Computed values

| Crystal | Symmetry | Method | Result |
|---|---|---|---|
| HfSnTi | P-62m | r2SCAN meta-GGA | mean Bader atomic volume of hafnium 18.3 Å3; mean Bader atomic volume of titanium 13.4 Å3; mean Bader atomic volume of tin 29.5 Å3 |
| Hf4CoC2 | Cmcm | r2SCAN meta-GGA | mean Bader atomic volume of hafnium 13.8 Å3; mean Bader atomic volume of cobalt 21.4 Å3; mean Bader atomic volume of carbon 14.3 Å3 |
| Pt9Cu2Ag | P4/mmm | r2SCAN meta-GGA | mean Bader atomic volume of platinum 16.1 Å3; mean Bader atomic volume of copper 9.9 Å3; mean Bader atomic volume of silver 13.2 Å3 |
| CaGaInSr | F-43m | r2SCAN meta-GGA | mean Bader atomic volume of strontium 20.5 Å3; mean Bader atomic volume of calcium 16.1 Å3; mean Bader atomic volume of indium 41.8 Å3; mean Bader atomic volume of gallium 37.2 Å3 |
| C22H24CuN14O6 | P-1 | r2SCAN+rVV10 | mean Bader atomic volume of copper 11.9 Å3; mean Bader atomic volume of carbon 8.6 Å3; mean Bader atomic volume of oxygen 17.3 Å3; mean Bader atomic volume of nitrogen 13.6 Å3; mean Bader atomic volume of hydrogen 5.3 Å3 |
| CLa8Pd2Ru | P2/m | r2SCAN meta-GGA | mean Bader atomic volume of lanthanum 32.1 Å3; mean Bader atomic volume of ruthenium 36.6 Å3; mean Bader atomic volume of palladium 35.6 Å3; mean Bader atomic volume of carbon 19.5 Å3 |
| Al2FeRh | I4/mmm | r2SCAN meta-GGA | mean Bader atomic volume of iron 15.4 Å3; mean Bader atomic volume of rhodium 24.7 Å3; mean Bader atomic volume of aluminum 5.9 Å3 |
| AsCo2Te2 | P63/mmc | r2SCAN+rVV10 | mean Bader atomic volume of cobalt 11.3 Å3; mean Bader atomic volume of arsenic 17.1 Å3; mean Bader atomic volume of tellurium 27.5 Å3 |